Compound & Symmetry & System & Functional & Surface energy per unit area [J/m²] & observed \\
\hline
Ag & Fm-3m & (001) surface, 16.0 Å film & LDA & 1.29 & Ag (Fm-3m): mean surface energy 1.14 J/m² (crystal-vapour) \\